At the LAK on r2SCAN geometries level, a Ga atom (neighbours O at 1.84, 1.85, 1.89 and 1.92 Å; nearest metal Ga at 3.14 Å; 4.67 Å from the defect) at an O vacancy (charge +1; the missing O was bonded to 2 Ga and 1 Zn; nearest metals Ga at 1.9 Å, Zn at 1.9 Å, Ga at 2.5 Å, Zn at 3.0 Å and Ga at 3.4 Å) in amorphous Ga-Zn oxide (Ga:Zn = 1:1) (remark: a learned potential made the glass; this form is never the stable one in HSE06) shows a N$_s$↑ − N$_s$↓ in the atom's PAW sphere of 0.001 electrons, a p component of the local spin magnetization in the PAW sphere of 0.002 electrons and a d component of the site-projected spin magnetisation (PAW sphere) of 0.001 electrons.

According to ωB97M-V//ωB97X-D3(BJ), the gas-phase dissociative ionization e⁻ + MoMeCl5 → MoCl5⁺ + CH3 + 2 e⁻ (remark: not checked against measurements) has a thermodynamic threshold (T = 0 K) of 9.78 eV.